Calculated properties

At the PBEsol level, CsIr2P2 [I4/mmm] shows a formation energy per atom of -0.67 eV per atom.

At the r2SCAN+U level, Cs2AgFeF6 [P4/mmm] shows a formation energy per atom of -2.56 eV per atom.

According to r²SCAN, Eu3HF5 [Imm2] has a formation energy per atom of -3.52 eV per atom.

At the r²SCAN level, K2BeC4 [I-42d] shows a formation energy per atom of 0.14 eV per atom.

At the r2SCAN+U level, Ni2F7 [Imma] shows a formation energy per atom of -1.58 eV per atom.

According to r2SCAN+U+rVV10, rutile-type VF2 has a formation energy per atom of -3.00 eV per atom.

According to r²SCAN, Sc2Cu2In [P4/mbm] has a formation energy per atom of -0.42 eV per atom.

According to r²SCAN, CaIrO3-type Al2O3 [Cmcm] has a formation energy per atom of -3.02 eV per atom. Experiment gives Al2O3 (phase not stated) a formation enthalpy of -1669.8 kJ/mol, or -3.4613 eV/atom (298 K).

According to r²SCAN, Y4InN5 [R-3m] has a formation energy per atom of -1.55 eV per atom.

According to r²SCAN, Ac3Bi2Sb [P4/nmm] has a formation energy per atom of -1.37 eV per atom.

According to r2SCAN+rVV10, Mg5N2TeCl2 [I4/mmm] has a formation energy per atom of -1.27 eV per atom.

According to r²SCAN, CsPt4Si4 [I4/m] has a formation energy per atom of -0.59 eV per atom.

At the r²SCAN level, Re3Al [Fm-3m] shows a formation energy per atom of -0.06 eV per atom.

At the r2SCANh level, ZnGaBS4 [P222] shows a formation energy per atom of -0.71 eV per atom.

According to r²SCAN, CuMn3O4 [R3m] has a formation energy per atom of -1.58 eV per atom.

At the PBE level, rock-salt HfC [Fm-3m] shows a formation energy per atom of -0.92 eV per atom. As measured, it has a formation enthalpy of -52.3 kcal/mol (298 K).